Computed values

- rhombohedral YCuO3 (R-3c, no. 167), (0001) biaxial strain, ε = +0.8%: HSE06 calculated band gap Eg 0.0 eV
- rhombohedral Ti2GaC (R3m, no. 160), uniaxial ε_[1-100] = +2%, ε⊥ = 0: HISS+SOC calculated band gap Eg 0.0 eV
- orthorhombic Ag2SiTe3 (Imm2, no. 44), -1.5% uniaxial strain parallel to [100]: HSEsol calculated band gap Eg 0.0 eV
- Sn2Cu5S7 (C2), +2.4% biaxial strain in the (100) plane: WC calculated band gap Eg 0.0 eV; vs experiment: Sn2Cu5S7 (C2): optical gap = 1.45 eV (film, 298 K, slight Cu2-xS impurity, Tauc plot)
- hexagonal Zr6AlSi (P-6m2, no. 187): HSE06 calculated band gap Eg 0.0 eV
- monoclinic Au8Zn2Ga (C2/m, no. 12): HISS calculated band gap Eg 0.0 eV
- orthorhombic Li2PbO3 (Cmc21, no. 36): HSE06@PBE calculated band gap Eg 2.5 eV
- tetragonal Nb3Si2 (P4/mbm, no. 127), (100) biaxial strain, ε = +0.8%: r2SCAN calculated band gap Eg 0.0 eV
- monoclinic Mg4CdSnS6 (P2/m, no. 10): PBEsol calculated band gap Eg 0.4 eV
- orthorhombic Cu2ZnGeTe4 (Ama2, no. 40), uniaxial ε_[010] = +1.5%, ε⊥ = 0: HSE06 calculated band gap Eg 0.3 eV
- tetragonal Gd3Si2 (P4/mbm, no. 127): PBEsol+SOC calculated band gap Eg 0.0 eV
- trigonal CaPbZn2O2S2 (P3m1, no. 156), using the SrPbZn2O2S2 cell parameters: vdW-DF3-opt2 calculated band gap Eg 2.1 eV
- Ag4Zn2SnSiO8 (P1), -0.8% biaxial strain in the (100) plane: evGW0@r2SCAN calculated band gap Eg 1.6 eV
- monoclinic Sn3Cd4SeTe6 (C2/m, no. 12): HSE06 calculated band gap Eg 0.0 eV
- orthorhombic Zr3PbC (Cmcm, no. 63), (010) biaxial strain, ε = +0.8%: r2SCAN calculated band gap Eg 0.0 eV
- orthorhombic K2BaIrO5 (Immm, no. 71), (001) biaxial strain, ε = +1%: r2SCAN calculated band gap Eg 0.0 eV